Q: What does rev-vdW-DF2 give for the reaction AlH3(N(CH3)3)* → AlH2(N(CH3)3)* + H* on Al/Ni-terminated NiAl(110) precovered with 8.5 CO per nm² (slab area 0.94 × 10⁻¹⁴ cm² per cell) (remark: this method missed its lab check on clean surfaces' barriers; the saddle has no imaginary mode on a rigid slab; the layer rearranges into a higher form than its reference, and a lower one may exist)?
A: The intrinsic activation energy of the surface step, from the adsorbed reactant is 0.18 eV, the Ea,app (from the gas-phase reactant) is -0.65 eV and the change in transition-state energy from the clean surface, with both energies relative to the gas is 1.20 eV.

Q: What does r2SCAN+rVV10 give for an O_3≡Si• defect near the SiO2/Si(001) interface (model 3) (3.6 Å into the amorphous SiO2 from interface 2, total charge 0, reaction: Si• + HCl → Si-Cl + H) (remark: one path at one site in one model; the released atom ends up bonded, not free; not checked against measurements)?
A: The EIS relative to neutral DB + HCl(g) is -0.50 eV, the transition-state energy, ETS, with the bare neutral dangling bond and HCl in the gas phase as the energy zero is -0.11 eV and the E(separated products) − E(separated reactants) is -0.61 eV.

Q: What does LAK on r2SCAN geometries give for 4H-SiC (P63mc) with Sn on 1.56% of the C sites (7.6×10²⁰ cm⁻³) (periodic array of neutral dopants, site beside 4 Si (hexagonal), at the undoped r2SCAN lattice, site symmetry 3m, no spin-orbit coupling) (remark: not checked against measurements; another form is close in energy, and other methods may prefer it)?
A: The shift of the lowest split CBM level upon doping is -0.249 eV, the fraction of conduction-band-edge spectral weight in the lowest of the split levels is 27 %, the change in energy on doping of the second-lowest level arising from the conduction band edge splitting is 0.026 eV and the spectral weight (split conduction band edge, 2nd-lowest level) is 69 %.

Q: What does DD-PBE0 on HSE06 geometries give for a Ni atom occupying a Si lattice site (NiSi) in 4H-silicon carbide (space group P6_3mc) (4H polytype, charge 0, spin 1, on the hexagonal site of Si, about Cs symmetry, nucleus: C with 3 Si at 1.86 Å and 1 Ni at 1.95 Å, 1.95 Å from the atom with the most spin)?
A: The ¹³C isotropic hyperfine parameter a_iso is 25.8 MHz, the dipolar part of the ¹³C hyperfine interaction, (A∥ − A_iso)/2 is 11.0 MHz and the spin-up minus spin-down electron count in the atom's Voronoi cell is 0.244 electrons.

Q: What does r2SCAN give for polar orthorhombic ZrO2 (space group 29) with cation-site Zn at 6.25% and compensating O vacancies on 3.12% of the O sublattice (fully relaxed (zero stress), one Zr30Zn2O62 SQS realization, single ferroelectric domain, Voigt axes 1 ∥ long lattice vector and 3 ∥ P counted from fluorite) (remark: not checked against measurements)?
A: The second-order elastic constant C11 is 308 GPa, the second-order elastic constant C22 is 361 GPa, the second-order elastic constant C33 is 372 GPa, the second-order elastic constant C23 is 126 GPa, the second-order elastic constant C13 is 95 GPa and the second-order elastic constant C12 is 120 GPa.

Q: What does optB88-vdW//r2SCAN+rVV10 give for the reaction pyridine → C5H5N* (in which the surface's Si-Si bond parts) on H-passivated Si(100)-2×1 with each dimer atom bonded to one H (1.18 nm² of surface per supercell) (remark: r2SCAN+rVV10 missed its lab check on barriers)?
A: The activation barrier from the adsorbed state is 0.81 eV and the apparent activation energy relative to the separated reactants is 0.45 eV.

Task: estimate the rev-vdW-DF2 on r2SCAN+rVV10 geometries result for the reaction Si-O + HCl → Si-Cl + H-O of one molecule with one Si-O bond in organosilicate glass (SiCOH) with CH2 as a quarter of its bridges (modelled as Si32C16O48H32) (at one 1.63 Å bond picked for a low transition state, with the attacked Si bonded to 2 O and 2 C, and the leaving O to 2 Si at an angle of 134° to the bond) (remark: not checked against measurements; the glass is a bond-switching model).
Answer: encounter complex energy relative to the infinitely separated molecule and glass -0.45 eV

Task: estimate the harmonic transition-state theory on rev-vdW-DF2 result for the reaction SiH3OC(CF3)(CHC(CF3)(O))* → SiH2OC(CF3)(CHC(CF3)(O))* + H* on Ir(211) (remark: this method missed its lab check on barriers; a pose with a barely broken bond is lower; it probably has a faster way to split; the saddle is mainly another motion than the bond's breaking).
Answer: log10 of the backward rate constant in site⁻¹ s⁻¹ at 300 °C and unit coverages -3.3

Q: What does rev-vdW-DF2//r2SCAN+rVV10 give for pyrrole adsorbed on α-cristobalite SiO2(101) with 4.9 single silanols per nm² (coverage 0.61 per nm², intact) (remark: the same calculation in r2SCAN+rVV10 missed its lab check)?
A: The ΔE_ads (negative means binding) is -0.69 eV.

Task: estimate the PBEsol ΔSCF on r2SCAN+rVV10 geometries result for a Mo atom (in C4MoO4; bonded to 4 C and O, and to 4 Rh of the surface) of reacted Mo(CO)6 (split into C4MoO4 (on Rh) and 2 × CO (on Rh)) on bare Rh(111) surface (at a coverage of 1.01/nm²) (remark: its lab check passed, but had no case like this; its calibration, in a metal, may not carry over; other products may be lower; less sure for a transition metal in a compound).
Answer: Mo 3d5/2 core-electron binding energy (CEBE) from EF on a scale anchored to one measured line 227.49 eV

Q: What does r2SCAN give for an O atom (bonded to 2 In and 1 Zn; 2.85 Å from the defect) at an O vacancy (charge 0; the missing O was bonded to 1 In and 2 Zn; nearest metals In at 2.0 Å, Zn at 2.2 Å, Zn at 2.6 Å, Ga at 3.1 Å and Ga at 3.3 Å) in low-density amorphous structure of InGaZnO4 at 4.75 grams per cubic centimetre (remark: such values missed their lab check; a learned potential made the glass; includes a lasting rearrangement of the glass)?
A: The ¹⁷O quadrupolar coupling constant C_Q is 4.87 MHz and the electric field gradient asymmetry parameter is 0.50.

Task: estimate the HSE06-D3(BJ)//r2SCAN+rVV10 result for the reaction O-H* + Ru(EtCp)2 → O-Ru(EtCp)* + EtCpH (Ru(EtCp)2 = bis(ethylcyclopentadienyl)ruthenium) at a full inhibitor layer of bis(dimethylamino)dimethylsilane (bound by SiMe2(NMe2)2 + H* → SiC4H12N* + C2H7N; 3.1 per nm²) on amorphous Ta2O5 surface with an OH density of 4.7 nm⁻² (1.27 nm² of surface per supercell) (remark: not checked against measurements; from a constrained structure, not a true saddle; one patch of a glass that a learned potential made; the slab has a lower form).
Answer: apparent activation energy relative to the separated reactants 6.01 eV, activation barrier from the adsorbed state 6.67 eV and change in transition-state energy on inhibition, inhibited minus uninhibited, most favourable site on each surface 5.91 eV

Q: What does LDA give for anatase TiO2 with 1 In for Ti and 1 interstitial Li in 8 formula units (lowest arrangement found, stress-free, space group Cm, the ideal anatase cell's axes a ≤ b, single domain at 0 K and fixed strain) (remark: the same calculation in r2SCAN+rVV10 missed its lab check; functionals disagree over twofold along one direction)?
A: The smallest eigenvalue of the static dielectric tensor is 23.9, the intermediate principal static dielectric constant is 66.2 and the largest principal zero-frequency dielectric constant is 91.5.

Q: What does LAK with a full core hole on r2SCAN geometries give for an O atom (neighbours Ga at 1.90 Å (which has 5 O), Ga at 1.93 Å (5 O), Ga at 2.00 Å (5 O)) in non-crystalline Ga2O3 (quenched sample no. 1, free of defects, convolved with a 1 eV broadening function, energies calibrated on the observed peak of ZnO) (remark: such values missed their lab check; a learned potential made the glass)?
A: The oxygen K-edge photoabsorption onset (defined by σ reaching 0.25 Mb) is 532.36 eV, the center of mass of the O K-edge XAS spectrum between 528 and 548 eV is 538.64 eV, the energy position of peak 1 of 4 in the O K-edge X-ray absorption near-edge structure is 534.2 eV, the energy of the 2nd of 4 peaks in the O K-edge XANES is 538.4 eV, the energy of the 3rd of 4 peaks in the O K-edge XAS spectrum is 542.6 eV and the E_peak (O K-edge XAS, peak 4 of 4) is 547.2 eV.

Task: estimate the RPBE on rescaled r2SCAN geometries result for F trapped at a vacancy of Al in AuAl2 (purple plague) (space group Fm-3m) (remark: not checked against measurements; it has a very soft mode at the vacancy, so its vibrations are rough).
Answer: log₁₀ cv for 50% F trapping at 100 °C (cv in vacancies per host atom) -10.9, log₁₀ cv for 50% F trapping at 400 °C (cv in vacancies per host atom) -6.1 and log₁₀ cv for 50% F trapping at 800 °C (cv in vacancies per host atom) -3.9

Q: What does PBEsol give for randomly placed O atoms on N sites in Mo2N (dimolybdenum nitride) (space group I4_1/amd) (c = 12.0/100 per lattice site, or 36% relative to N sites only) (remark: the perfect host distorts too; even the perfect host changes shape in PBEsol, so it may not keep this structure; a cell changed shape, which a film might not allow)?
A: The calculated density is 9.64 g/cm^3 and the relative volume difference from the pristine crystal with the same number of sites (uncertain by 0.5 percentage points or more) is -0.3 %.

Task: estimate the ωB97X-D3(BJ) result for gaseous GeCl2(NMe2)2⁺ (doublet, cation of: dichlorobis(dimethylamino)germane).
Answer: N-Ge-N bond angle 108 °

Task: estimate the rev-vdW-DF2 result for one adsorbed Cu atom on the bare (110) surface of GaAs (remark: the same calculation in r2SCAN+rVV10 missed its lab check on metal adatoms; the adatom is metastable, as it's lower once it enters or rearranges the surface).
Answer: atomic adsorption energy with respect to the isolated atom (negative means binding) -2.101 eV

Task: estimate the harmonic transition-state theory on rev-vdW-DF2 result for the reaction Al(CH3CH(CH2)CH3)2(iPr-amd)* → Al(CH3CH(CH2)CH3)(iPr-amd)* + CH3CH(CH2)CH3* on Al/Co-terminated CoAl(110) (iPr-amd: N,N'-diisopropylacetamidinate) (remark: this method missed its lab check on barriers; further bonds break past the saddle).
Answer: 200 °C forward rate constant, log10(k/s⁻¹) 12.6, 300 °C forward rate constant, log10(k/s⁻¹) 12.7, 400 °C forward rate constant, log10(k/s⁻¹) 12.8, log10 of the backward rate constant in site⁻¹ s⁻¹ at 300 °C and unit coverages 1.5 and log10 of the reaction probability per gas-surface collision at 300 °C 0.0

Task: estimate the transition-state theory on optB88-vdW//r2SCAN+rVV10 (no better than guessing on published processes) result for the initial uptake of MoOCl4 with no inhibitor on adsorbate-free Mo(110) against model SiOCH (methylated a-SiO2, 2.8 Si-bound CH3 and 1.4 OH per square nanometre) (P_prec = 10 Pa) (remark: r2SCAN+rVV10 missed its lab check on sticking probabilities; first steps on ideal surfaces, not a film's selectivity; one patch of a glass that a learned potential made; the slab may have a lower form; this approach missed its lab check on selectivity; uptake on Mo(110) may be too high).
Answer: log10 of the relative uptake rate on Mo(110) versus SiOCH at 250 °C 2.8, log10 of the relative uptake rate on Mo(110) versus SiOCH at 400 °C 3.2 and log10 of the relative uptake rate on Mo(110) versus SiOCH at 550 °C 3.5

Task: estimate the r2SCAN result for magnesium on the Si sublattice at the Σ11 (113)[1-10] symmetric tilt grain boundary in fluorite CoSi2 (areal solute density 1.07 atoms/nm²) (remark: not checked against measurements).
Answer: segregation energy relative to the equivalent site in bulk CoSi2 (negative if bound), most stable site -1.24 eV

Q: What does PBE0-D3(BJ) on r2SCAN+rVV10 geometries give for the reaction Si-O + NH3 → Si-NH2 + H-O of one molecule with one Si-O bond in amorphous MgSiO3 (at one 1.61 Å bond picked as typical, with the attacked Si bonded to 4 O, and the leaving O to 1 Si and 3 Mg at angles of 82°, 99° and 113° to the bond) (remark: a learned potential made the glass; the attacked bond doesn't fully break)?
A: The theoretical supercell bandgap at the Γ point in the transition state is 6.28 eV and the theoretical product-state energy gap of the cell at the Gamma point is 6.35 eV.

Task: estimate the RPBE//r2SCAN+rVV10 result for the etch step *NbCl2 + *Cl → NbCl3(g) (the Nb is an adatom, and takes Cl from the terrace) on Nb(110) with 3.3 Cl per nm² on its terrace (1.23 nm² cell) (remark: not checked against measurements; the open-shell product is less sure).
Answer: overall barrier including desorption (largest rise from any state to a later one) 3.35 eV

Task: estimate the DD-PBE0 result for interstitial F in amorphous In-Ga-Zn oxide (In:Ga:Zn = 2:1:3) (at a site where it rests at charge -1 as a fluoride ion, with F bonded to Ga at 2.00 Å, Zn at 2.05 Å, In at 2.37 Å, Fermi level at the conduction band minimum, against ½F2) (remark: a learned potential made the glass; not checked against measurements; one site in one model).
Answer: ΔEf (charge -1) -3.18 eV

Task: estimate the RPBE ΔSCF on r2SCAN+rVV10 geometries result for an N atom (in C6H18HfN3; bonded to 2 C and Hf; one of 2 alike) of the adsorbed product of the step Hf(NMe2)4 → Hf(NMe2)3* + NMe2* on Ru(0001), with a quarter layer of O in hcp hollows (2×2) (coverage 0.99 per nm²) (remark: its lab check passed, but had no case like this; the product may have lower forms; the hole is probably overscreened in this small cell).
Answer: N 1s core-electron binding energy (CEBE) from EF on a scale anchored to one measured line 397.74 eV

Task: estimate the rev-vdW-DF2 result for an ordered monolayer of the thiol C2H6S (R-SH → RS* + ½ H2, R = ethyl) on adsorbate-free TiN(100) (remark: this kind of calculation missed its lab check).
Answer: molecular areal density of lowest energy per molecule (candidates 3.2, 3.74 and 4.48) 4.48 molecules/nm²

Task: estimate the ωB97M-V//ωB97X-D3(BJ) result for the dissociative (e,2e) reaction of gas-phase CClBrI2 leading to neutral CBrI2 and the Cl⁺ ion.
Answer: thermochemical threshold at 0 K 15.87 eV

Q: What does PBE0-D3(BJ)//ωB97X-D3(BJ) give for the gas-phase dissociative electron attachment e⁻ + MeNO2 → NO2 + CH3⁻ (parent molecule: nitromethane) (remark: not checked against measurements)?
A: The thermochemical threshold at 0 K is 2.54 eV.

Task: estimate the harmonic transition-state theory on optB88-vdW//rev-vdW-DF2 result for the reaction Ti(N(CH3)2)* + H* → Ti* + HN(CH3)2* on Si-terminated C49-TiSi2(021) (axes a < c < b) (remark: the same calculation in rev-vdW-DF2 missed its lab check on barriers).
Answer: log10 of the forward rate constant in s⁻¹ at 200 °C, per site at unit coverages -9.7, log10 of the forward rate constant in s⁻¹ at 300 °C, per site at unit coverages -6.0, log10 of the forward rate constant in s⁻¹ at 400 °C, per site at unit coverages -3.3 and log10 of the backward rate constant in site⁻¹ s⁻¹ at 300 °C and unit coverages 3.6

Q: What does ωB97M-V//ωB97X-D3(BJ) give for gaseous Mo(SiMe3)F5 (name: pentafluoro(trimethylsilyl)molybdenum)?
A: The Mo 4d contribution to the orbital from which the electron is removed in vertical ionisation is 44 %, the F 2p contribution to the orbital from which the electron is removed in vertical ionisation is 20 %, the Si 3p contribution to the orbital from which the electron is removed in vertical ionisation is 16 %, the C 2p contribution to the orbital from which the electron is removed in vertical ionisation is 8 %, the weight of the vertical-ionisation hole orbital outside the span of the occupied free-atom shells is 6 % and the root-mean-square (RMS) radius of the orbital from which the electron is removed in vertical ionization is 1.8 Å.

Task: estimate the LDA result for rutile TiO2 with 2 Al for Ti and 1 O vacancy in 8 formula units (lowest arrangement found, (100) film at 0% biaxial strain, space group Cm, the ideal rutile cell's axes) (remark: the same calculation in PBEsol on the r2SCAN+rVV10 structure missed its lab check).
Answer: electronic contribution to the permittivity along a 5.63, optical dielectric constant along the b axis 5.64 and electronic (ion-clamped) permittivity along c 6.55

Task: estimate the r2SCAN+rVV10 result for one H2O molecule in amorphous Al3O3N (at one cell's lowest site, centred 2.11 Å from the nearest atom of the undisturbed glass, closest contact H to O 1.58 Å, at rest) (remark: a learned potential made the glass; for the intact gas, which may also react with the glass).
Answer: 7th highest guest harmonic frequency in the frozen-host approximation 510 cm⁻¹, 8th highest guest harmonic frequency in the frozen-host approximation 370 cm⁻¹ and 9th highest guest harmonic frequency in the frozen-host approximation 250 cm⁻¹